the reaction MoO(HCl)(NH)Cl* → MoO(NH)Cl* + HCl* on Mo/N-terminated β-Mo2N(001); optB88-vdW//rev-vdW-DF2 (remark: the same calculation in rev-vdW-DF2 missed its lab check); activation barrier relative to the adsorbed reactant: 0.12 eV
pristine Rh(111), Cl atom (bonded to 3 Rh of the surface; one of 4 alike) of reacted GeCl4 (split into Ge (on Rh) and 4 × Cl (on Rh)), adsorbed at an areal density of 1.01/nm²; RPBE ΔSCF on r²SCAN+rVV10 geometries (remark: its lab check passed, but had no case like this; other products may be lower); Cl 2p3/2 BE (vs. EF, one-point calibration to experiment): 198.67 eV
the reaction CH3C(C)CHC(C)CH3* → CH3C(C)CHC(C)CH2* + H* on Ru(0001) precovered with 3.9 O per nm², 1.02 nm² cell; harmonic transition-state theory on RPBE//rev-vdW-DF2 (remark: the layer rearranges into a higher form than its reference, and a lower one may exist); base-10 logarithm of the forward reaction rate constant in s⁻¹ at 200 °C: 0.5; base-10 logarithm of the forward reaction rate constant in s⁻¹ at 300 °C: 2.6; base-10 logarithm of the forward reaction rate constant in s⁻¹ at 400 °C: 4.1; log10 of the reverse rate constant in s⁻¹ at 300 °C, per site at unit coverages: 8.9
vdW bilayer of InSe with zero twist angle and AbbA BccB stacking, stacking sequence read from the bottom up, capital letters denote anions; optB86b-vdW (remark: not checked against measurements; sensitive to the choice of valence shells); interlayer gap Δz between the interfacial atomic planes: 3.017 angstrom
otherwise H-passivated GaN(0001) slab in which one In replaces the nearest like top-layer atom not bonded to the reactive site, reaction NH2* + H* → NH3(g) (recombinative desorption) at two neighbouring top atoms (Ga-NH2 and Ga-H), H on 3 of every 4 surface atoms, 1.05 nm² slab cell; ωB97M-V//r²SCAN+rVV10 (remark: r2SCAN+rVV10 missed its lab check on barriers); activation energy Ea: 1.63 eV; energy barrier of the reverse surface reaction, from adsorbed products: 0.63 eV; ΔE‡_overall, largest rise from any state to a subsequent one, desorption step included: 2.84 eV
4H-silicon carbide, Zn(Si) center, 4H, hexagonal silicon site, -2 charge state, defect density 1e20 cm⁻³, electron-phonon scattering neglected; PBEsol (partly with r²SCAN force constants) + T-matrix and Boltzmann transport (remark: the same calculation in r2SCAN missed its lab check on dopants that give free carriers; the defect's scattering is probably a little low; from a small supercell, whose images affect the defect strongly); mode-averaged phonon-defect scattering rate at ν = 2 THz: 0.27 ns⁻¹; mode-averaged phonon-defect scattering rate at ν = 3 THz: 2.4 ns⁻¹; mode-averaged phonon-defect scattering rate at ν = 4 THz: 23 ns⁻¹; mode-averaged phonon-defect scattering rate at ν = 6 THz: 180 ns⁻¹; mode-averaged phonon-defect scattering rate at ν = 8 THz: 78 ns⁻¹; mode-averaged phonon-defect scattering rate at ν = 12 THz: 89 ns⁻¹
bare (111)-oriented Cu2O surface, ordered monolayer of the thiol C12H10S (R-SH → RS* + H*, R = biphenyl-4-yl, H* on a surface anion); BEEF-vdW on rev-vdW-DF2 geometries (remark: not checked against measurements; a non-stoichiometric surface may be more stable; a small difference, which magnifies errors; at one density or more, the molecules pull a cation off the surface, and may etch it; at one density or more, includes a rearrangement of the surface); ΔE per added molecule (3.23 → 4.84 molecules/nm², ΔE < 0 favorable): -0.7 eV
gas-phase dissociative ionization e⁻ + GaMe(OH)2 → GaMe(OH)⁺ + OH + 2 e⁻; B2GP-PLYP-D3(BJ)//ωB97X-D3(BJ) (remark: not checked against measurements); thermochemical threshold at 0 K: 11.17 eV
monoclinic ordered In0.125Al0.875N in #8, Na(In) center, alloy with ordered site occupancies; DD-RSH-CAM; ε(-/2-) − Ev: 2.59 eV; Ec − ε(-/2-): 2.64 eV
bare α-Al2O3(0001), Si atom (bonded to 2 H and 2 I, and to O of the surface) of intact adsorbed SiH2I2, coverage 0.73 per nm²; PBEsol ΔSCF on r²SCAN+rVV10 geometries (remark: its lab check passed, but had no case like this; at best metastable, as a reacted form is lower); Si 2p3/2 core-level binding energy (CLBE, from the surface's pre-adsorption vacuum level, aligned to one measured peak): 107.66 eV
silicon (Si), nearest-neighbor Al(Si)–Cr(i) pair, charge 0, spin 5/2, about C3v symmetry, nucleus: Cr with 9 Si at 2.50 to 2.77 Å and 1 Al at 2.51 Å, part of the defect and with the most spin; PBEsol on HSE06 geometries (remark: not checked against measurements); ⁵³Cr quadrupolar coupling constant CQ: 1.99 MHz
face-centred cubic Ir(111) contact with a 4-atomic-layer rocksalt-structure TaC(001) interlayer, bottom-up layer order, 15:10:15 surface meshes in the common cell, largest strain 2.4%, in-plane misorientation of close-packed rows 4° between layers 1 and 2 and 4° between layers 2 and 3, crystal axes of the two leads aligned; LAK + Landauer transport (remark: the same calculation in r2SCAN missed its lab check on sharp joins of pure metals; an idealized interface); resistance-area product: 3.34 fΩ m²; average probability of electron reflection: 86.0 %; G/A (Landauer): 0.2575 ×10¹⁵ S/m²
amorphous In-Ga oxide (In:Ga = 1:1), In atom (bonded to 6 O; 2.74 Å from the defect) at interstitial H (charge +1; as a hydroxyl; nearest metals In at 2.6 Å, In at 2.7 Å, In at 2.7 Å, In at 3.0 Å and Ga at 3.0 Å); r²SCAN (remark: such values missed their lab check, which had only other elements; a learned potential made the glass; includes a lasting rearrangement of the glass); C_Q(¹¹⁵In): -179 MHz; quadrupolar asymmetry parameter ηQ: 0.56
interlayer of fluorine (7 atoms/nm²) sandwiched between two (0001) surfaces of C40-type VSi2, layers listed bottom to top, close-packed directions aligned; PBEsol + Landauer transport (remark: the same calculation in r2SCAN missed its lab check on sharp joins of pure metals; an idealized interface; its magnetic state is unsure; a lower structure may exist); resistance-area product: 5.38 fΩ m²; average probability of electron reflection: 70.2 %; G/A (Landauer): 0.1305 ×10¹⁵ S/m²
isolated slab with 6 metal-atom layers built from bulk ferroelectric Pca21 ZrO2 in the (001) orientation, polar axis c, 1×2 cell, with 2 × (OH⁻ added on the positive face and H⁺ added on the negative face), doped with 1 Al for Zr and 1 interstitial H per 53 Å² cell, dopants in the middle layers; PBEsol on r²SCAN+rVV10 geometries (remark: not checked against measurements); dissolution energy of aluminium from α-alumina and H2O, with monoclinic ZrO2 as by-product: 0.497 eV per Al
pristine Mo(110), surface Mo atom (bonded to H and 10 Mo, and to Si of the adsorbate; 0.1 Å above the adsorbate-free surface's top heavy atom; one of 6 alike) beside intact adsorbed trisilylamine, adsorbed at an areal density of 0.89/nm²; PBEsol ΔSCF on r²SCAN+rVV10 geometries (remark: its lab check passed, but had no case like this; partly dissociated, with a bond stretched by over 18%; at best metastable, as a reacted form is lower); Mo 3d5/2 BE (vs. EF, one-point calibration to experiment): 227.67 eV; ΔBE(Mo 3d5/2) vs. the substrate peak: -0.22 eV
InGaZnO4 (amorphous, quench rate = 270 K/ps), O atom (bonded to 2 In, 1 Ga and 1 Zn; 3.52 Å from the defect) at an O vacancy (charge 0; the missing O was bonded to 2 In, 1 Ga and 1 Zn; nearest metals Zn at 1.8 Å, In at 1.9 Å, In at 2.7 Å, Ga at 3.3 Å and Ga at 3.5 Å); LAK on r²SCAN geometries (remark: such values missed their lab check; a learned potential made the glass; includes a lasting rearrangement of the glass); ¹⁷O quadrupolar coupling constant C_Q: -3.14 MHz
alpha-quartz silica in #154, nearest-neighbor v(O)–v(O) pair, charge +2, atom: Si with 2 O at 1.57 to 1.59 Å and 1 Si at 2.41 Å, 1.3 Å from the defect; HSE06 ΔSCF on r²SCAN geometries (remark: such values missed their lab check; an unsure alignment; the frozen core may make Si's shifts 10 to 20% too large); Si 2p XPS chemical shift relative to the defect-free host: 2.19 eV
wurtzite AlN with B on 4.17% of the cation sites, (0001) film at -1% biaxial strain, one quasi-random Al46B2N48 cell; r²SCAN+rVV10 (remark: not checked against measurements); piezoelectrically stiffened longitudinal sound velocity along the c axis: 11.49 km s⁻¹
Al(CH3)2Br* → Al(CH3)Br* + CH3* on Al-terminated γ-TiAl(110); harmonic transition-state theory on optB88-vdW//rev-vdW-DF2 (remark: the same calculation in rev-vdW-DF2 missed its lab check on barriers; the saddle has no imaginary mode on a rigid slab); base-10 logarithm of the forward reaction rate constant in s⁻¹ at 200 °C: 12.4; base-10 logarithm of the forward reaction rate constant in s⁻¹ at 300 °C: 12.4; base-10 logarithm of the forward reaction rate constant in s⁻¹ at 400 °C: 12.4; log10 of the reverse rate constant in s⁻¹ at 300 °C, per site at unit coverages: 11.0; log10 of the reaction probability per gas-surface collision at 300 °C: 0.0
gas-phase reaction AlMeCl2 + NH3 → AlCl2(NH2) + CH4; transition-state theory on CCSD(T)//PBE0-D3(BJ) (remark: not checked against measurements; the barrier from the reactants' complex may be much higher); log10 of the pseudo-first-order rate coefficient (s⁻¹) at 200 °C under 100 Pa of the co-reactant: 0.0; log10 of the pseudo-first-order rate coefficient (s⁻¹) at 300 °C under 100 Pa of the co-reactant: 0.4; log10 of the pseudo-first-order rate coefficient (s⁻¹) at 400 °C under 100 Pa of the co-reactant: 0.8
clean (100)-oriented TiN surface, (2,4-dimethylpentadienyl)(ethylcyclopentadienyl)ruthenium adsorbed on a full inhibitor layer of trimethoxy(propyl)silane (bound by Si(nPr)(OMe)3 → SiC5H13O2* + CH3O*; 1.7 per nm²), less one molecule per cell,, supercell area 1.78 nm², p_gas = 10 Pa; transition-state theory on optB88-vdW//r²SCAN+rVV10 (remark: not checked against measurements; its electronic state is in doubt; with estimated vibrations); log10 θeq of the intact molecule at 250 °C, neglecting reactions: -4.4
the gas-phase reaction Zr(CH2SiMe3)Cl3 → ZrCl3 + CH2SiMe3; a collision-limit estimate on ωB97M-V//PBE0-D3(BJ) (remark: not checked against measurements); log₁₀ of the upper-bound high-pressure-limit rate coefficient in s⁻¹ at 200 °C: -14.1; log₁₀ of the upper-bound high-pressure-limit rate coefficient in s⁻¹ at 300 °C: -8.2; log₁₀ of the upper-bound high-pressure-limit rate coefficient in s⁻¹ at 400 °C: -4.0
isolated Cu adatom on Ta(110) with 25% Sb in the top layer; RPBE (remark: not checked against measurements; probably depends on the cell's size; the added element's arrangement is assumed); surface migration energy by the hopping mechanism, easiest direction: 0.561 eV